Calculated properties

Calculations on the zinc phosphide Zn3P2 (#224) with PBE+D3 yield a DOS within ~0.2 eV of E_F of 0.115 states/eV per atom.

With r2SCAN, we obtain for WSiC2 (P3m1) (P3m1 order with 25% unlike pairs) a calculated density of 8.467 g/cm^3, a ⟨d_NN⟩ of 1.934 Å, a unit cell dimension a of 3.106 Å and a unit cell dimension c of 22.15 Å.

Calculations on Cd3AlGaSnO8 (#8) (-1% biaxial strain in the (010) plane) with SCAN (remark: doubtful) yield a directional harmonic mean hole mass ⟨1/m_h*⟩⁻¹ of 2.547 mₑ.

Calculations on epsilon-FeSi (#198) (-2% uniaxial strain along [001]) with PBE yield a frequency of the lowest Γ-point optical mode (negative values denote imaginary frequencies) of 206.8 cm-1.

With r2SCAN, we obtain for ZrRh intermetallic (#221) a B_0 of 175 GPa.

With GFN1-xTB (tight binding), we obtain for rock-salt GaAs a Voigt–Reuss–Hill shear modulus of 21.50 GPa, a Hill Young's modulus E_H of 58.34 GPa, a total energy per atom referenced to the zinc-blende (B3) structure of 213.9 meV/atom, a ν_VRH of 0.357, an aggregate compressional wave velocity V_P of 3.978 km/s and a shear sound speed (polycrystalline) of 1.876 km/s. In the lab, GaAs (F-43m) shows a shear modulus of 46.6 GPa, a Young's modulus of 117 GPa, a Poisson's ratio of 0.24, a longitudinal speed of sound of 5150 m/s, or 5.15 km/s and a transverse speed of sound of 3.35 km/s (300 K).

With SevenNet-0 (machine-learned potential), we obtain for BiAlPAs (#156) a ΔE_f of -0.18 eV/atom.

Calculations on CoNi2Fe2 intermetallic (#160) with r2SCAN yield a magnetization M of 1.76 μ_B/atom.

Calculations on ordered Ge0.625Si0.375 (#8) (-1% uniaxial strain along [010]) with Tersoff (force field) yield an E(ε) − E(0) of 0.968 meV/atom and a uniaxial normal stress (compression negative) of -1.427 GPa.

With PBE+D3(BJ), we obtain for 6R-CaGe2 a density of states at the Fermi energy of 0.148 states/eV per atom.

Calculations on SnGe4Te5 (Cm) with B3LYP (remark: doubtful) yield a computed E_g of 1.01 eV.

Calculations on Rb3CuO2 (P21/c) (+4.5% shear strain between [100] and [010]) with PBEsol yield an E(ε) − E(0) of 1.606 meV/atom and a shear stress of 0.484 GPa.

With HSE06, we obtain for a sheet of MoSe2 an EA of 3.51 eV.

With PBE, we obtain for Fe3Co (Cmmm) (-3% uniaxial strain along [010]) (remark: doubtful) an E(ε) − E(0) of 7.936 meV/atom.

Calculations on ordered SnS1.25Se0.25Te0.5 (#8) (+1.5% biaxial strain in the (010) plane) with r2SCAN (remark: doubtful: the average over energy may be far from the value at the Fermi level itself, and can even change the other way) yield a DOS within ~0.4 eV of E_F of 0.150 states/eV per atom.

Calculations on Cs2RbInF6 (Fm-3m) (-3% uniaxial strain along [111]) with PET-OMat-S (machine-learned potential) yield a mean atomic volume of 22.2 Å^3/atom.

Calculations on PdWS3Se (#156) with HSE06 (remark: doubtful: the step to a band edge, which was taken from another method's bands, may not hold here) yield a computed E_g of 0.00 eV.

With PET-OMat-S (machine-learned potential), we obtain for TiSi2C3 (P3m1) (-2.25% biaxial strain in the (0001) plane) a mean atomic volume of 11.0 Å^3/atom.

Calculations on Ag2NiGeO4 (#25) with PET-OMat-S (machine-learned potential) (remark: doubtful: it relaxed to a cell whose proportions differ from the given one's by over 8%; without LO-TO splitting) yield a maximum zone-center phonon frequency (no LO-TO splitting) of 631 cm-1.

With PBE, we obtain for Ti2SiN4 (#122) a mean atomic volume of 11.0 Å^3/atom.

Calculations on RhNiCuAl3 (Cmcm) with r2SCAN+rVV10 yield a ΔE_f of -0.50 eV/atom.

With r2SCAN+rVV10, we obtain for Fe2Ni3 (R-3m) (+1.5% biaxial strain in the (0001) plane) a magnetization M of 1.53 μ_B/atom. As measured, unstrained Fe0.4Ni0.6 (alloy, Fm-3m) has a saturation moment per atom of 1.45 μB.

Calculations on Pb2AsNbO6 (Amm2) with PBE yield a CBM effective mass of 0.54 mₑ.

With revPBE, we obtain for Ca2TiSiO6 (#123) (P4/mmm order with 33% unlike pairs) (remark: doubtful: it includes the strain energy of another functional's geometry) an energy relative to the Fm-3m ordering of 52.61 meV/atom.

With PBEsol, we obtain for Si5CGe4 (R3m) (+2% biaxial strain in the (0001) plane) a strain component in the direction normal to (0001) of -0.767 %.

With PBE, we obtain for KSrHfBiO6 (#216) (-1.5% biaxial strain in the (111) plane) (remark: doubtful) a directional harmonic mean hole mass ⟨1/m_h*⟩⁻¹ of 1.380 mₑ.

With PW91, we obtain for the thallium chloride TlCl (#221) a directional harmonic mean hole mass ⟨1/m_h*⟩⁻¹ of 0.362 mₑ. In the lab, it shows a hole mass of 0.98 m_e (along perpendicular to [100], polaron mass, X point, perpendicular to 100, cyclotron resonance).

With PBE, we obtain for the titanium chloride TiCl4 (#13) (remark: doubtful) a directional harmonic mean hole mass ⟨1/m_h*⟩⁻¹ of 2.207 mₑ.

With revPBE, we obtain for CoCuIn2 intermetallic (#187) (at 3 GPa) a computed E_g of 0.00 eV.

Calculations on the cadmium indium aluminum oxide CdInAlO4 (#160) (-1% uniaxial strain along [11-20]) with SevenNet-0+D3(BJ) (machine-learned potential) yield a mean atomic volume of 12.5 Å^3/atom.

Calculations on Pt5Ni3Ge2Si6 (Pm) (+2.25% uniaxial strain along [100]) with PET-OMat-S (machine-learned potential) yield an E(ε) − E(0) of 3.560 meV/atom and a uniaxial normal stress (compression negative) of 3.343 GPa.

Calculations on SnSi2Ge3 (#44) (-1.2% biaxial strain in the (001) plane) with PBEsol yield a distance from Sn to its farthest first-shell neighbor of 2.628 Å and a strain component in the direction normal to (001) of 0.960 %.